Computed values

- SrAgBi (Pnma, orthorhombic): r²SCAN+rVV10 average volume of strontium atoms by Bader partitioning 20.6 Å^3, average volume of silver atoms by Bader partitioning 25.8 Å^3, average volume of bismuth atoms by Bader partitioning 39.6 Å^3
- CsRb3I4 (Cmmm, orthorhombic): r²SCAN + SOC spin-orbit-induced spin splitting in the valence band 0.00 meV, spin-splitting parameter α of the valence band 0.00 eV Å, CB spin splitting 0.00 meV, SOC-induced spin-splitting parameter α (conduction band) 0.00 eV Å
- NdTaO4 (C2/c): r²SCAN m* of holes at 2° from the normal to (001) 1.1 m₀, hole mass 2° off the a-axis 3.0 m₀, hole mass along the b-axis 5.8 m₀
- HfZrZnAl (I-4m2): r²SCAN stiffness matrix element C11 171 GPa, stiffness matrix element C12 68.4 GPa, stiffness matrix element C13 94.1 GPa, stiffness matrix element C33 149 GPa, stiffness matrix element C44 93.8 GPa, stiffness matrix element C66 12.2 GPa
- Sc4Bi2SbTe (P2/m, monoclinic): r²SCAN+rVV10 DOS(EF) (with SOC) 0.33 per eV per atom
- Ca2CoPdN (P4/mmm, tetragonal): r²SCAN optical reflectivity R at 450 nm 50 %, optical reflectivity R at 550 nm 44 %, optical reflectivity R at 633 nm 49 %, optical reflectivity R at 650 nm 50 %
- Cu2ZnGeTe2S2 (Fmm2, orthorhombic): r²SCAN B/G 2.19, longitudinal sound velocity 4.40 km/s, vt 2.35 km/s, average sound speed v_avg 2.62 km/s, Debye temperature θD 276 K, minimum phonon thermal conductivity 0.63 W/(m K)
- ScNi5Zn7 (Imm2, orthorhombic): r²SCAN nearest-neighbour Ni–Zn distance 2.41 Å, first-neighbor distance r(Ni–Ni) 2.42 Å, nearest-neighbour Sc–Zn distance 2.69 Å
- Sr3PbF8 (I4/mmm, tetragonal): r²SCAN main component Vzz of the EFG tensor at Pb 0.058 ×10²¹ V/m², Pb quadrupolar asymmetry parameter ηQ 0.00, main component Vzz of the EFG tensor at F 1.22 ×10²¹ V/m², F quadrupolar asymmetry parameter ηQ 0.04
- Tl3Bi3NpS8 (R-3m, rhombohedral), neptunium-237 Mössbauer spectra: r²SCAN+rVV10 Np IS vs. NpAl2 -6 mm/s
- Cs4CaZn3F12 (R-3m): r²SCAN effective mass of electrons 0.51 m₀
- Cs2Pd3Se4 (Fmmm): r²SCAN+rVV10 effective mass of electrons 1.00 m₀
- Ba2YNpO6 (C2/m, monoclinic): r²SCAN+U average volume of barium atoms by Bader partitioning 23.8 Å^3, average volume of yttrium atoms by Bader partitioning 12.2 Å^3, average volume of neptunium atoms by Bader partitioning 14.7 Å^3, average volume of oxygen atoms by Bader partitioning 14.9 Å^3
- Sr6IrPd (C2/m, monoclinic): r²SCAN+rVV10 stiffness matrix element C11 42.0 GPa, stiffness matrix element C12 8.8 GPa, stiffness matrix element C13 14.6 GPa, stiffness matrix element C22 26.0 GPa, stiffness matrix element C23 9.6 GPa, stiffness matrix element C33 37.4 GPa
- YbNiO3 (P21/c): r²SCAN+U n-type DOS effective mass 4.2 m₀, electron effective density of states (Nc) at 300 K 2.2e+20 cm^-3, spacing of the two lowest conduction bands in the spin channel of the CBM 0.00 eV, separation between the spin-up and spin-down conduction band minima 1.53 eV, effective mass of a hole (m*h) 1.0 m₀, mh* (DOS) 1.6 m₀
- Mn2GeC (P63/mmc, hexagonal): r²SCAN optical reflectivity R at 450 nm 50 %, optical reflectivity R at 550 nm 52 %, optical reflectivity R at 633 nm 55 %, optical reflectivity R at 650 nm 55 %
- Ba5Mn3O12F (P63/m): r²SCAN+U main component Vzz of the EFG tensor at Mn -0.79 ×10²¹ V/m², Mn quadrupolar asymmetry parameter ηQ 0.56, modulus of the manganese nuclear quadrupole coupling e²Qq/h 6.34 MHz, position of the highest-frequency peak in the manganese NQR spectrum 1.80 MHz, main component Vzz of the EFG tensor at F -0.193 ×10²¹ V/m², F quadrupolar asymmetry parameter ηQ 0.00
- FeAu5 (P-62m, hexagonal): r²SCAN main component Vzz of the EFG tensor at Fe -3.14 ×10²¹ V/m², Fe quadrupolar asymmetry parameter ηQ 0.00
- Cs3KIn2Cl6 (C2/m, monoclinic): r²SCAN+rVV10 E_hull 98 meV per atom, cohesive energy (E_coh) 3.20 eV per atom, crystal density 3.39 g cm⁻³
- CaCd5O6 (C2/m, monoclinic): r²SCAN nearest-neighbour Cd–O distance 2.34 Å, nearest-neighbour Ca–O distance 2.37 Å
- TiIrSn (Cm, monoclinic): r²SCAN incompressibility 154 GPa
- Zr2AsSe2 (R-3m): r²SCAN+rVV10 atomic volume 23.3 Å³ per atom
- Ag2Au3Zn4 (C2/m, monoclinic): r²SCAN nearest-neighbour Au–Zn distance 2.64 Å, nearest-neighbour Ag–Zn distance 2.71 Å
- SrIrSi3 (I4mm, tetragonal): r²SCAN incompressibility 112 GPa